DFT results

The (001) face of WPd₁₂ (Im3̄) (3.7 Å film) was studied in r2SCAN+SOC, where its density of states within about 0.2 eV of the Fermi energy equals 1.091 states/eV per atom.
Within r2SCAN, Zn substituting for Cd in FrCdCl3 (Pm-3m) (1 in 8) is found to have a substitution energy of 0.42 eV.